Formula	Space group	Case	Theory	Remark	Result
WC-type TaN	-	(V_N–As_N) defect complex, at the lowest point of the migration energy curve	PBEsol	a rival form or path lies close; a doubtful electronic state; not checked against measurements	algebraically smallest eigenvalue of P_ij, the elastic dipole tensor (positive if the crystal expands) 29.4 eV; P_2, elastic dipole tensor eigenvalue with P_1 ≤ P_2 ≤ P_3 (positive for expansion) 29.4 eV; maximum eigenvalue of the elastic dipole tensor P_ij (positive = expansive) 31.3 eV
hydroxylated m-HfO2(-111) slab with 2.3 singly coordinated and 2.3 bridge-bonded OH groups per nm² of surface	-	C atom (bonded to 2 H, N and C) of intact adsorbed HNEtMe, 0.76 nm⁻² coverage	PBEsol ΔSCF on r2SCAN+rVV10 geometries	its lab check passed, but had no case like this	C 1s core ionization energy (relative to the vacuum level of the surface with no adsorbate, calibrated using one experimental peak) 290.84 eV
alpha-SnO	P4/nmm	(H_i–K_Sn) defect complex, charge 0, C1 but nearly Cs symmetry, local vibrational mode: the 3rd highest of 3, a bend or wag of H across its bond to O	RPBE at r2SCAN's lattice	the structure may be metastable in r2SCAN	harmonic vibrational frequency 752 1/cm
silicon-doped P6₃mc AlN with 1.39% substitution on the aluminum sublattice (6.7×10²⁰ dopant atoms/cm³)	-	supercell with periodic neutral dopants, lattice constants from r2SCAN for the undoped host, m site, no spin-orbit	r2SCAN	not checked against measurements; another form is close in energy, and other methods may prefer it	calculated mean energy of the majority-spin in-gap impurity band above the valence band maximum 4.14 eV; calculated low-energy edge of the spin-majority impurity band (IB) in the forbidden gap, measured from the VB top 4.04 eV; calculated top of the majority-spin in-gap impurity band relative to the VBM 4.18 eV; majority-spin in-gap impurity band (IB) filling factor 100 %; degree of localisation on Si of the majority-spin impurity band in the gap 19 %; contribution of the atoms neighboring Si to the majority-spin in-gap impurity band 30 %
the aqueous cleavage of the Hf-N bond of HfF3-NHHf(OH)3 (a cluster model of the oxidised surface of a nitride of Hf) by HCl	-	3 further explicit waters, etchant at 1 mol/L, its parts already together, a path on which the metal first binds the new group	ωB97M-V/C-PCM//B3LYP-D4	this method missed its lab check; the change with temperature is unreliable; the metal has fewer neighbors than in many solids, so may react far more easily than its film; the metal may hold too few waters; ωB97M-V's barriers on metals are below measured ones; forms with a further bridge, which can be much lower, were left out	log10(k_Eyring/s⁻¹) per bond at 80 °C with 1 mol/L pre-associated etchant 1.6
H-covered GaP(001)-2×2	-	reaction Zn(C2H5)2(g) + H* → ZnC2H5* + C2H6(g) (exchange with a surface group; the molecule's C atom bonds to the surface group's H atom, and the rest of the molecule stays on the surface) at a surface P atom, one H on each dimer, 1.18 nm² cell	HSE06-D3(BJ)//r2SCAN+rVV10	not checked against measurements	reactant adsorption energy (negative if bound) -0.81 eV; reaction energy from separated reactants to separated products -1.43 eV; ΔE_rxn from separated reactants to products still adsorbed on the surface -1.71 eV; gaseous product desorption energy 0.28 eV
gas-phase proton-transfer reaction RhCl3 + CH3SH → Rh(CH3S)Cl2 + HCl	-	-	PW6B95-D3(BJ)//ωB97X-D3(BJ)	the same calculation in ωB97M-V missed its lab check on activation energies; a ground state's spin is unsure	ΔH‡ (298 K, triplet path, vs. separated reactants) -66.1 kJ mol⁻¹
gas-phase proton-transfer reaction SnH(CH3)3 + H2 → SnH2(CH3)2 + CH4	-	-	CCSD(T)//ωB97X-D3(BJ)	the same calculation in ωB97M-V missed its lab check on activation energies; its basis overbinds saddles with such heavy atoms, so the barrier is probably too low	activation enthalpy ΔH‡ at 298 K for the singlet pathway from isolated reactants 277.7 kJ mol⁻¹